- Tl2RuBr6 (P4/mnc): r²SCAN+rVV10 largest sphere-integrated spin magnetisation 1.33 μB, min E(other magnetic orders) − min E(altermagnetic orders) -18 meV per magnetic atom
- Ni5ZnAl2 (I4/mmm): r2SCAN ω_p 4.67 eV, rms band velocity at the Fermi level 4.27 ×10⁵ m/s, λ × ρ_0 10.1 ×10⁻¹⁶ Ω m², lowest plasma frequency ω_p 3.38 eV, plasma frequency along the direction where it is highest 5.20 eV, product of resistivity and electron mean free path along the most favourable axis 8.07 ×10⁻¹⁶ Ω m²
- Y3SbAs2 (Immm): r²SCAN+rVV10 elastic stiffness constant C44 36.7 GPa, elastic stiffness constant C55 79.6 GPa, elastic stiffness constant C66 38.0 GPa
- EuIrTlH6 (F-43m): r2SCAN μ_Eu 6.83 μB
- RbZrVF7 (Cmcm): HSE06 calculated bandgap 3.41 eV
- Nb4ZnGe (P4/mcc): r2SCAN interband ε_2 at 0.5 eV 63, interband ε_2 at 0.75 eV 43, interband ε_2 at 1 eV 37, interband ε_2 at 1.25 eV 36, interband ε_2 at 1.5 eV 34, interband ε_2 at 2 eV 27
- Ti6GaC (R-3): r2SCAN magnetic moment per atom 0.13 μ_B/atom
- Y3Pd3Zn (Cmcm): r2SCAN reflectance at 450 nm 39 %, reflectance at 550 nm 57 %, reflectance at 633 nm 60 %, reflectance at 650 nm 61 %